Calculations on a substitutional Fe impurity at the Zr site (Fe_Zr) in AlB2-type zirconium boride (P6/mmm, #191) (site fraction 1/8) with r²SCAN yield a density of states within about 0.4 eV of the Fermi level of 0.145 states/eV per atom, a spin polarisation near the Fermi level of -7.66 %, a net spin moment of the cell of 3.951 μB and a largest spin moment on one atom of 3.305 μB.
Calculations on a (001) slab of SrNi2In2 (thickness t ≈ 10 Å (ordered-cell indices), Al substitution at the outermost In sites) with HSE yield a density of states within about 0.2 eV of the Fermi level of 0.565 states/eV per atom.
Calculations on tetragonal Ir2CoZn (P4mm, #99) with SevenNet-l3i5 (machine-learned potential) yield a bulk modulus of 211 GPa.
With MACE-MPA-0 (machine-learned potential), we obtain for cubic BaSrIn (F-43m, #216) a longitudinal speed of sound in a polycrystal of 2.074 km/s, a transverse speed of sound in a polycrystal of 0.954 km/s and an elastic Debye temperature of 88.36 K.